Computed values

ionizing electron–IrCl2(NH2) collision producing IrCl2 + NH2⁺ + 2e in the gas phase by r2SCAN-D4//ωB97X-D3(BJ) (remark: not checked against measurements) => thermodynamic threshold energy at 0 K 13.76 eV
amorphous indium gallium zinc oxide with an atomic ratio of In:Ga:Zn = 3:2:1, Ga atom (bonded to 4 O; 3.66 Å from the defect) at an O vacancy (charge +2; the missing O was bonded to 2 In and 1 Ga; nearest metals In at 2.2 Å, Ga at 2.3 Å, In at 2.6 Å, In at 3.0 Å and Ga at 3.4 Å) by r²SCAN (remark: not checked against measurements; a learned potential made the glass; without the cell's charged background, about 0.2 eV higher per unit of positive charge; with the core hole its sign may differ) => Ga 1s binding energy shift in the initial-state approximation, relative to the Ga mean in the pristine film 0.21 eV, initial-state gallium 1s core-electron binding energy minus that of the same atom without the defect 0.16 eV
H interstitial in amorphous In-Zn-O (In:Zn = 1:1), q = 0, H–Zn = 1.76 and 1.83 Å, nearest O at 2.39 Å from H by r²SCAN (remark: a learned potential made the glass) => Bader net charge on hydrogen -0.20 e
gas-phase ion-pair formation e⁻ + HfPhCl3 → HfCl3⁺ + Ph⁻ + e⁻ by ωB97M-V//ωB97X-D3(BJ) (remark: not checked against measurements) => thermodynamic threshold energy at 0 K 10.51 eV
Ge(111):Cl, reaction SiCl2(g) + Cl* → SiCl3* (insertion in a surface bond) at a surface Ge atom, A = 1.25 nm² per surface cell by HSE06-D3(BJ)//r2SCAN+rVV10 with a CCSD(T) cluster correction (remark: not checked against measurements) => activation energy with respect to the adsorbed reactant 0.63 eV, ΔE‡ measured from the infinitely separated reactants 0.30 eV, reverse reaction barrier 1.89 eV, overall activation energy, largest rise from any state to a later one 0.63 eV
Mo adatom on suspended graphene with a V<sub>4</sub> vacancy (a C atom plus its three nearest neighbours) by r2SCAN+rVV10 (remark: not checked against measurements; the atom falls into the opening, which then holds it; leaving the opening costs more) => ΔE‡ for passage through the sheet, relative to the landing site 0.00 eV
gas-phase dissociation TiCl4(PMe3)⁺ → TiCl3(PMe3) + Cl⁺ by ωB97M-V//ωB97X-D3(BJ) (remark: not checked against measurements) => dissociation energy at 0 K 7.72 eV
w-GaN:Y with Y at 33.3% of cation sites, fully relaxed, single Ga<sub>32</sub>Y<sub>16</sub>N<sub>48</sub> SQS by HSE06 on r2SCAN+rVV10 geometries (remark: this method missed its lab check) => calculated VBM–CBM gap (counting any defect levels) 3.06 eV
amorphous InGaZnO4 (cooled at 270 K/ps), O atom (bonded to 1 Ga and 2 Zn at 1.80 to 1.97 Å), defect-free, quenched sample 8 by r2SCAN with semicore states (remark: such values missed their lab check; a learned potential made the glass) => ¹⁷O quadrupole coupling constant (C_Q) 4.54 MHz
an isolated pair of neutral B and Ti atoms, lowest electronic state found, relative to the separate atoms by scalar-relativistic Hartree-Fock (remark: not checked against measurements) => interatomic potential energy U(r) at r = 1.4 Å 4.940 eV, interatomic potential energy U(r) at r = 1.5 Å 3.324 eV, interatomic potential energy U(r) at r = 1.6 Å 1.855 eV
GeAsSe (space group Pnna), interstitial Cl, with the pure elements as reservoirs by rev-vdW-DF2 with HSE06 band edges (remark: a lower state may be missing; not converged with the cell's size; not checked against measurements) => defect formation energy at mid-gap 0.23 eV, most stable charge state with the Fermi level at midgap 1 e
antipolar o-ZrO<sub>2</sub> (Pbca) with 6.25% Sc cation substitution compensated by 1.56% vacancies on the O sublattice, in-plane lattice fixed to the polar phase's (001) plane at +1% biaxial strain, most stable orientation of this phase, one Zr<sub>30</sub>Sc<sub>2</sub>O<sub>63</sub> special quasirandom structure by DFT-LDA (remark: not checked against measurements) => ΔE vs. polar Pca21 film -14.2 meV per formula unit
interstitial F at the Σ5 (210)[001] symmetric tilt grain boundary in RuAl with the CsCl structure, 1.19 nm² per solute atom by GGA-PBEsol (remark: not checked against measurements) => ΔW<sub>sep</sub> per solute atom (Rice-Wang), solute at the most stable site of either fracture surface, negative for embrittlement -3.38 eV
clean Ru(0001), C atom (bonded to 3 H and Si; one of 3 alike) of intact adsorbed SiMe3(NMe2), adsorbate coverage of 0.99 per nm² by r2SCAN on r2SCAN+rVV10 geometries => ground-state q<sub>Bader</sub>(C) -0.70 e, max–min spread in initial-state C 1s chemical shifts among like atoms 0.22 eV
Ti(CH<sub>3</sub>CH(CH<sub>2</sub>)CH<sub>3</sub>)F<sub>3</sub>* → TiF<sub>3</sub>* + CH<sub>3</sub>CH(CH<sub>2</sub>)CH<sub>3</sub>* on the Al-terminated Al<sub>3</sub>Ti(110) surface by harmonic transition-state theory on rev-vdW-DF2 (remark: this method missed its lab check on barriers; the saddle has no imaginary mode on a rigid slab; the program warned about an electronic state) => log10 k<sub>f</sub>(200 °C) in s⁻¹ 4.0, log10 k<sub>f</sub>(300 °C) in s⁻¹ 5.6, log10 k<sub>f</sub>(400 °C) in s⁻¹ 6.8, log10 of the site-normalized backward rate constant in s⁻¹ at unit coverages, 300 °C 9.8
amorphous indium gallium zinc oxide with an atomic ratio of In:Ga:Zn = 2:1:1, O atom (bonded to 2 In and 2 Zn; 2.50 Å from the defect) at an O vacancy holding one H (charge +1; as H on metal; the missing O was bonded to 1 In, 1 Ga and 2 Zn; nearest metals In at 1.9 Å, Zn at 2.0 Å, Zn at 2.1 Å, Ga at 2.2 Å and Ga at 3.6 Å) by r²SCAN (remark: not checked against measurements; a learned potential made the glass; without the cell's charged background, about 0.2 eV higher per unit of positive charge; with the core hole its sign may differ) => O 1s binding energy shift in the initial-state approximation, relative to the O mean in the pristine film 0.14 eV, initial-state oxygen 1s core-electron binding energy minus that of the same atom without the defect 0.27 eV